DFT results

Formula & Method & Remark & Rate per path of hopping along the step's foot (25 °C) [s⁻¹] & Rate per path of hopping along the step's foot (100 °C) [s⁻¹] & Rate per path of hopping along the step's foot (250 °C) [s⁻¹] & Rate per path of hopping along the step's foot (400 °C) [s⁻¹] \\
\hline
isolated Ti adatom at a close-packed step edge of Nb(110) & transition-state theory on r2SCAN+rVV10 with PBEsol's prefactor & this method missed its lab check on barriers; functionals disagree on its spin; the slab's magnetism may be an artefact & 2.7e+08 & 1.7e+09 & 1.5e+10 & 4.8e+10 \\
Ni/Ir(111) (single adatom, B step, triangular microfacet) & transition-state theory on RPBE with r2SCAN+rVV10's prefactor & the same calculation in r2SCAN+rVV10 missed its lab check on barriers & 1000 & 72000 & 9.1e+06 & 1.3e+08 \\